Computed values

We ran r2SCAN meta-GGA on a neutral Mn-site vacancy in a sheet of CrMnSe4 (supercell of 36 atoms) and found that its workfunction is 5.8 eV.
We ran BLYP on a (100)-oriented CrB-type ZrSi surface (d_slab = 5.6 Å) and found that its average DOS within approximately ±0.2 eV of the Fermi level is 0.784 states/eV per atom.
When a neutral Cu vacancy in HfTiNi2Cu2Ga2 [P-4m2] (32-atom cell) is calculated with HSE06 hybrid DFT, the average DOS within approximately ±0.4 eV of the Fermi level is 0.337 states/eV per atom.
We ran r2SCAN meta-GGA on a neutral Sb vacancy (site 5 of 5) in In4Ga4As3Sb5 [Pmm2] (32-atom cell) and found that its mean outward relaxation of the nearest neighbours around the defect is -0.102 angstrom and its largest host-atom relaxation distance is 0.811 angstrom.